{"formula": "a single Al adatom on W(110) under 1.5% of biaxial compression", "xc": "DFT-PBEsol", "remark": "the same calculation in r2SCAN+rVV10 missed its lab check on metal adatoms", "adsorption energy referenced to the isolated gas-phase atom (negative if bound) [eV]": -4.219}
{"formula": "a single Zr adatom on Mg(0001)", "xc": "r2SCAN+rVV10", "remark": "this method missed its lab check on metal adatoms", "adsorption energy referenced to the isolated gas-phase atom (negative if bound) [eV]": -2.674}
{"formula": "single Pt adatom on 3% biaxially tensile-strained Ta(110)", "xc": "RPBE", "remark": "the same calculation in r2SCAN+rVV10 missed its lab check on metal adatoms", "adsorption energy referenced to the isolated gas-phase atom (negative if bound) [eV]": -6.534}
{"formula": "single W adatom on the Cu(111) surface whose outermost layer is one-quarter Ag", "xc": "DFT-PBEsol", "remark": "the same calculation in r2SCAN+rVV10 missed its lab check on metal adatoms; the added element's arrangement is assumed", "adsorption energy referenced to the isolated gas-phase atom (negative if bound) [eV]": -3.824}
{"formula": "a single Bi adatom on bare MgO(100)", "xc": "r2SCAN+rVV10", "remark": "this method missed its lab check on metal adatoms", "adsorption energy referenced to the isolated gas-phase atom (negative if bound) [eV]": -0.406}
{"formula": "a single Sn adatom on monolayer MoTe2", "xc": "rev-vdW-DF2", "remark": "the same calculation in r2SCAN+rVV10 missed its lab check on metal adatoms; functionals disagree on its spin", "adsorption energy referenced to the isolated gas-phase atom (negative if bound) [eV]": -1.176}
{"formula": "Ag adatom on Al(100)", "xc": "RPBE", "remark": "the same calculation in r2SCAN+rVV10 missed its lab check on metal adatoms", "adsorption energy referenced to the isolated gas-phase atom (negative if bound) [eV]": -2.167}
{"formula": "lone Fe atom adsorbed on H-covered Si(100)-2×1 (two H per dimer, one on each Si atom)", "xc": "r2SCAN+rVV10", "remark": "this method missed its lab check on metal adatoms; the adatom is metastable, as it's lower once it enters or rearranges the surface; it lies within the top layers, so is no ordinary adatom", "adsorption energy referenced to the isolated gas-phase atom (negative if bound) [eV]": -2.852}
{"formula": "a single Zr adatom on Ru(0001)", "xc": "r2SCAN+rVV10", "remark": "this method missed its lab check on metal adatoms", "adsorption energy referenced to the isolated gas-phase atom (negative if bound) [eV]": -7.139}
{"formula": "single Al adatom on 1.5% biaxially tensile-strained Ag(111)", "xc": "r2SCAN+rVV10", "remark": "this method missed its lab check on metal adatoms", "adsorption energy referenced to the isolated gas-phase atom (negative if bound) [eV]": -2.665}
{"formula": "Pb adatom on Hf(0001)", "xc": "RPBE", "remark": "the same calculation in r2SCAN+rVV10 missed its lab check on metal adatoms; the slab's magnetism may be an artefact", "adsorption energy referenced to the isolated gas-phase atom (negative if bound) [eV]": -3.356}
{"formula": "a single Ga adatom on bare InAs(110)", "xc": "DFT-PBEsol", "remark": "the same calculation in r2SCAN+rVV10 missed its lab check on metal adatoms", "adsorption energy referenced to the isolated gas-phase atom (negative if bound) [eV]": -2.247}
{"formula": "a single Cu adatom on monolayer h-BN under 3% of biaxial tension", "xc": "r2SCAN+rVV10", "remark": "this method missed its lab check on metal adatoms", "adsorption energy referenced to the isolated gas-phase atom (negative if bound) [eV]": -0.639}
{"formula": "a single Ti adatom on Nb(100)", "xc": "r2SCAN+rVV10", "remark": "this method missed its lab check on metal adatoms; functionals disagree on its spin", "adsorption energy referenced to the isolated gas-phase atom (negative if bound) [eV]": -4.577}
{"formula": "Al adatom on Ir(100)", "xc": "DFT-PBEsol", "remark": "the same calculation in r2SCAN+rVV10 missed its lab check on metal adatoms", "adsorption energy referenced to the isolated gas-phase atom (negative if bound) [eV]": -5.888}
{"formula": "a single Cr adatom on bare GaN(10-10)", "xc": "rev-vdW-DF2", "remark": "the same calculation in r2SCAN+rVV10 missed its lab check on metal adatoms; the adatom is metastable, as it's lower once it enters or rearranges the surface", "adsorption energy referenced to the isolated gas-phase atom (negative if bound) [eV]": -2.330}